Formula; Symmetry; System; Functional; Surface formation energy [J/m2]
nickel hydride (Ni4H3); I4/mmm; (001)-oriented surface; r2SCAN meta-GGA; 1.66
InPb2Te2Br; P21/m; (001)-oriented surface; r2SCAN+rVV10; 0.30